Calculated properties

Calculations on a bilayer of H-WSeTe (Se-W-Te from the bottom) in AbA BaB stacking (stacking notation starts at the bottom, capitals mark anions) with r²SCAN+rVV10 (remark: not checked against measurements) yield an E_VBM(K) − E_vac (top side) of -4.135 eV, a VBM weight on layer 1 from the bottom of 99 %, a VBM weight on layer 2 from the bottom of 1 %, a conduction band edge at K with respect to the vacuum level above the slab of -3.300 eV, a layer 1 character of the conduction-band minimum (bottom layer = 1) of 0.00 % and a layer 2 character of the conduction-band minimum (bottom layer = 1) of 100 %. With optB86b-vdW, we obtain for bilayer GaTe (GaSe type), antiparallel, AbbA CbbC (stacking notation starts at the bottom, capitals mark anions) (remark: not checked against measurements) an energy of the valence band top measured from the vacuum level above of -5.038 eV and a conduction band minimum relative to the top vacuum level of -4.120 eV. With rev-vdW-DF2 with spin-orbit coupling, we obtain for a bilayer of GaSe-type Ga2SSe (Se-Ga-Ga-S from the bottom) on SnS2 in AbC BccB stacking (stacking notation starts at the bottom, capitals mark anions, common in-plane lattice imposed on the layers) (remark: not checked against measurements) an E_VBM relative to the top-surface vacuum level, at k = Γ + 0.25(K − Γ) of -6.232 eV, a VBM weight on layer 1 from the bottom of 8 %, a VBM weight on layer 2 from the bottom of 92 %, a conduction band minimum at M relative to the top vacuum level of -5.638 eV, a layer 1 character of the conduction-band minimum (bottom layer = 1) of 97 % and a layer 2 character of the conduction-band minimum (bottom layer = 1) of 3 %. Calculations on a bilayer of PtSSe (S-Pt-Se from the bottom) on PtS2 in AbC BaC stacking (sites lettered from the bottom, anions in capitals, strained to a common lattice) with rev-vdW-DF2 with spin-orbit coupling (remark: not checked against measurements) yield an E_VBM relative to the top-surface vacuum level, at k = Γ + 0.25(K − Γ) of -5.223 eV, a VBM weight on layer 1 from the bottom of 36 %, a VBM weight on layer 2 from the bottom of 64 %, a CBM with respect to the top-surface vacuum level (at 0.50 of the distance from Γ to M) of -4.460 eV, a layer 1 character of the conduction-band minimum (bottom layer = 1) of 43 % and a layer 2 character of the conduction-band minimum (bottom layer = 1) of 57 %. With rev-vdW-DF2, we obtain for a H-WTe2 monolayer on a polar monolayer of CuInP2S6 (√3×√3 on 1×1 cells, rotated by 30°, the polar layer strained to fit, the polar layer's dipole away from H-WTe2, which lies on its side without the Cu) (remark: not checked against measurements) an energy of the valence band top measured from the vacuum level above of -4.923 eV and a conduction band minimum relative to the top vacuum level of -4.664 eV. With optB86b-vdW, we obtain for a parallel bilayer of MgBr2 on SnSe2 in AbC BcA stacking (sites lettered from the bottom, anions in capitals, strained to a common lattice) (remark: not checked against measurements) an energy of the valence band top measured from the vacuum level above of -5.989 eV and a conduction band minimum relative to the top vacuum level of -5.294 eV. With rev-vdW-DF2 with spin-orbit coupling, we obtain for a van der Waals bilayer of WSSe in AbA BcB registry with the S sides of its two S-W-Se layers facing each other (compressive normal stress of 4 GPa across the layers, letters run bottom to top, capital letters denote anions) (remark: not checked against measurements) an E_v(Γ) vs. top-surface vacuum level of -4.526 eV, a VBM weight on layer 1 from the bottom of 46 %, a VBM weight on layer 2 from the bottom of 54 %, an E_C − E_vac,top at 0.55 of the Γ→K path of -3.834 eV, a layer 1 character of the conduction-band minimum (bottom layer = 1) of 71 % and a layer 2 character of the conduction-band minimum (bottom layer = 1) of 29 %. Calculations on a bilayer of BiTeCl (Te-Bi-Cl from the bottom) in AbC BcA stacking (stacking notation starts at the bottom, capitals mark anions) with rev-vdW-DF2 (remark: not checked against measurements) yield an energy of the valence band top measured from the vacuum level above of -7.030 eV and a conduction band minimum relative to the top vacuum level of -6.067 eV. Calculations on monolayer SnSe2 on a polar monolayer of CuBiP2Se6 (√3×√3 on 1×1 cells, rotated by 30°, the polar layer strained to fit, the polar layer's dipole away from SnSe2, which lies on its side without the Cu) with r²SCAN+rVV10 (remark: not checked against measurements) yield a valence band maximum relative to the vacuum above (at 0.50 of the way from Γ to M in the supercell's folded zone) of -6.100 eV, a VBM weight on layer 1 from the bottom of 96 %, a VBM weight on layer 2 from the bottom of 4 %, a CBM relative to the vacuum level above, at M of the folded supercell Brillouin zone of -5.200 eV, a layer 1 character of the conduction-band minimum (bottom layer = 1) of 6 % and a layer 2 character of the conduction-band minimum (bottom layer = 1) of 94 %. With optB86b-vdW, we obtain for a bilayer of GaSe-type Ga2SSe (S-Ga-Ga-Se from the bottom) on PtSe2 in AbC BaaB stacking (stacking notation starts at the bottom, capitals mark anions, common in-plane lattice imposed on the layers) (remark: not checked against measurements) an energy of the valence band top measured from the vacuum level above of -5.379 eV and a conduction band minimum relative to the top vacuum level of -4.136 eV. Calculations on a parallel bilayer of GaSe-type AlS on GaS in AbbA CaaC stacking (stacking notation starts at the bottom, capitals mark anions, common in-plane lattice imposed on the layers) with DFT-LDA (remark: not checked against measurements) yield an energy of the valence band top measured from the vacuum level above of -6.105 eV and a conduction band minimum relative to the top vacuum level of -4.416 eV. With r²SCAN+rVV10, we obtain for a 4-layer stack of GaS in AbbA CaaC AccA CbbC stacking (stacking notation starts at the bottom, capitals mark anions) (remark: not checked against measurements) an E_VBM relative to the top-surface vacuum level, at k = Γ + 0.03(K − Γ) of -5.979 eV, a VBM weight on layer 1 from the bottom of 14 %, a VBM weight on layer 2 from the bottom of 36 %, a VBM weight on layer 3 from the bottom of 36 %, a VBM weight on layer 4 from the bottom of 14 % and a conduction band minimum at M relative to the top vacuum level of -3.902 eV. With HSE06 on r²SCAN+rVV10 geometries, we obtain for an AbbA CaB-stacked parallel CdCl2-on-GaSe heterobilayer (stacking notation starts at the bottom, capitals mark anions, common in-plane lattice imposed on the layers) (remark: not checked against measurements) an E_VBM relative to the top-surface vacuum level, at k = Γ + 0.21(K − Γ) of -6.225 eV, a VBM weight on layer 1 from the bottom of 97 %, a VBM weight on layer 2 from the bottom of 3 %, an E_C(Γ) − E_vac,top of -3.574 eV, a layer 1 character of the conduction-band minimum (bottom layer = 1) of 58 % and a layer 2 character of the conduction-band minimum (bottom layer = 1) of 42 %. Calculations on an antiparallel bilayer of H-WTe2 on SnS2 in AbC AcA stacking (stacking notation starts at the bottom, capitals mark anions, common in-plane lattice imposed on the layers) with rev-vdW-DF2 with spin-orbit coupling (remark: not checked against measurements; rough, as the gap is nearly or fully closed) yield an E_VBM(K) − E_vac (top side) of -4.739 eV, a VBM weight on layer 1 from the bottom of 3 %, a VBM weight on layer 2 from the bottom of 97 %, a conduction band minimum at M relative to the top vacuum level of -4.771 eV, a layer 1 character of the conduction-band minimum (bottom layer = 1) of 89 % and a layer 2 character of the conduction-band minimum (bottom layer = 1) of 11 %. Calculations on the HfSSe-on-ZrS2 bilayer, AbC AbC stacked, with the HfSSe layer ordered Se-Hf-S upward (stacking notation starts at the bottom, capitals mark anions, common in-plane lattice imposed on the layers) with rev-vdW-DF2 (remark: not checked against measurements) yield an energy of the valence band top measured from the vacuum level above of -5.905 eV and a conduction band minimum relative to the top vacuum level of -5.440 eV. With HSE06 on r²SCAN+rVV10 geometries, we obtain for a bilayer of GaSe-type Ga2SSe (S-Ga-Ga-Se from the bottom) on GaSe in AbbA BaaB stacking (stacking notation starts at the bottom, capitals mark anions, common in-plane lattice imposed on the layers) (remark: not checked against measurements) an E_VBM relative to the top-surface vacuum level, at k = Γ + 0.14(K − Γ) of -5.961 eV, a VBM weight on layer 1 from the bottom of 63 %, a VBM weight on layer 2 from the bottom of 37 %, an E_C(Γ) − E_vac,top of -3.456 eV, a layer 1 character of the conduction-band minimum (bottom layer = 1) of 10 % and a layer 2 character of the conduction-band minimum (bottom layer = 1) of 90 %. Calculations on the bilayer with HfSe2 below and ZrSSe above, AbC AcB stacking, ZrSSe layered Se-Zr-S from the bottom (stacking notation starts at the bottom, capitals mark anions, common in-plane lattice imposed on the layers) with rev-vdW-DF2 with spin-orbit coupling (remark: not checked against measurements; rough, as the gap is nearly or fully closed) yield an E_v(Γ) vs. top-surface vacuum level of -5.378 eV, a VBM weight on layer 1 from the bottom of 99 %, a VBM weight on layer 2 from the bottom of 1 %, a conduction band minimum at M relative to the top vacuum level of -5.322 eV, a layer 1 character of the conduction-band minimum (bottom layer = 1) of 1 % and a layer 2 character of the conduction-band minimum (bottom layer = 1) of 99 %. With r²SCAN+rVV10, we obtain for a single CuInP2S6-type layer of CuInP2Se6 (at -4% biaxial strain, relaxed from a polar start, dipole pointing down) (remark: not checked against measurements; it has no polar well) an E_VBM(K) − E_vac (top side) of -5.008 eV and an E_C(Γ) − E_vac,top of -3.842 eV. With rev-vdW-DF2 with spin-orbit coupling, we obtain for an antiparallel bilayer of GaSe-type AlSe on PtSe2 in AbC AccA stacking (sites lettered from the bottom, anions in capitals, strained to a common lattice) (remark: not checked against measurements) an E_VBM relative to the top-surface vacuum level, at k = Γ + 0.25(K − Γ) of -5.344 eV, a VBM weight on layer 1 from the bottom of 78 %, a VBM weight on layer 2 from the bottom of 22 %, a CBM with respect to the top-surface vacuum level (at 0.48 of the distance from Γ to M) of -4.271 eV, a layer 1 character of the conduction-band minimum (bottom layer = 1) of 95 % and a layer 2 character of the conduction-band minimum (bottom layer = 1) of 5 %. With rev-vdW-DF2, we obtain for a bilayer of PtSSe (S-Pt-Se from the bottom) in AbC AcB stacking (stacking notation starts at the bottom, capitals mark anions) (remark: not checked against measurements) an energy of the valence band top measured from the vacuum level above of -5.038 eV and a conduction band minimum relative to the top vacuum level of -4.359 eV. With r²SCAN+rVV10, we obtain for an SnS-type monolayer of Sn2SSe (Sn and S above, Sn and Se below) (optimized from a polar starting geometry) (remark: not checked against measurements) an E_VBM − E_vac,above at k = 0.78·ΓX of -4.760 eV and an E_C − E_vac,top at 0.85 of the Γ→Y path of -3.203 eV. With DFT-LDA, we obtain for a bilayer of α-In2Se3-type In2S3 (fourfold side up) on α-In2Se3-type In2S3 (fourfold side down) in AbBcA BaCcB stacking (under a vertical pressure of 4 GPa, sites lettered from the bottom, anions in capitals) (remark: not checked against measurements; a layer's own planes slip at some shifts, so it may keep its form only by symmetry) an energy of the valence band top measured from the vacuum level above of -5.114 eV and a conduction band minimum relative to the top vacuum level of -4.556 eV. Calculations on a van der Waals heterostructure of monolayer PtSe2 on polar monolayer In2Te3 (α-In2Se3 structure) (2×2/√3×√3 interface, twist θ = 30°, polar sheet strained to commensurability, its P away from PtSe2, contact on its CN = 6 side) with rev-vdW-DF2 with spin-orbit coupling (remark: not checked against measurements) yield a VBM relative to the vacuum level above, at Γ of the folded supercell Brillouin zone of -5.489 eV, a VBM weight on layer 1 from the bottom of 99 %, a VBM weight on layer 2 from the bottom of 1 %, a conduction band minimum relative to the vacuum above (at 0.13 of the way from M to K in the supercell's folded zone) of -5.107 eV, a layer 1 character of the conduction-band minimum (bottom layer = 1) of 88 % and a layer 2 character of the conduction-band minimum (bottom layer = 1) of 12 %. Calculations on monolayer boron phosphide on a polar monolayer of α-In2Se3-type Ga2S3 (2×2 on √3×√3 cells, rotated by 30°, the polar layer strained to fit, the polar layer's dipole away from boron phosphide, which lies on its sixfold side) with HSE06 on r²SCAN+rVV10 geometries (remark: not checked against measurements) yield an E_V − E_vac(top) at K in the supercell's folded Brillouin zone of -5.470 eV, a VBM weight on layer 1 from the bottom of 4 %, a VBM weight on layer 2 from the bottom of 96 %, a CBM at Γ of the folded supercell Brillouin zone, referenced to the top vacuum level of -5.018 eV, a layer 1 character of the conduction-band minimum (bottom layer = 1) of 100 % and a layer 2 character of the conduction-band minimum (bottom layer = 1) of 0.00 %. With DFT-LDA, we obtain for a SnS-type PbSnSSe monolayer with Sn and S on top and Pb and Se on the bottom (optimized from a polar starting geometry) (remark: not checked against measurements) an energy of the valence band top measured from the vacuum level above of -4.803 eV and a conduction band minimum relative to the top vacuum level of -3.693 eV. With rev-vdW-DF2, we obtain for a bilayer of ZrSSe (Se-Zr-S from the bottom) on GaSe in AbbA CbA stacking (sites lettered from the bottom, anions in capitals, strained to a common lattice) (remark: not checked against measurements) an energy of the valence band top measured from the vacuum level above of -5.897 eV and a conduction band minimum relative to the top vacuum level of -5.316 eV.